{"formula": "loss of one H atom from adsorbed CH3CH2CH2CH to the surface, forming CH3CH2CH2C* and H*, on Al-terminated CuAl2(001) (θ phase)", "xc": "r2SCAN+rVV10//rev-vdW-DF2", "remark": "not checked against measurements", "ΔEr (each adsorbed species calculated separately) [eV]": 0.57}